First-principles data

Formula & Case & Functional & Remark & Infrared intensity (per cell, field normal to the surface) [km/mol] \\
\hline
amorphous SiO$_2$ with a surface OH density of 4.1 nm⁻² & band of the antisymmetric C-H stretch of CH3 bonded to C (2 modes per cell) at the reacting site after the step O-H* + (O)2Hf(NEtMe)2* → (O)3Hf(NEtMe)* + HNEtMe (earlier: Hf(NEtMe)4 binds at O-H and loses NEtMe as HNEtMe, then the grafted group loses NEtMe as HNEtMe to another O-H), cell area 1.5 nm² & r2SCAN+rVV10 & not checked against measurements; one small patch, and a learned potential made the glass; the product may have lower forms & 22 \\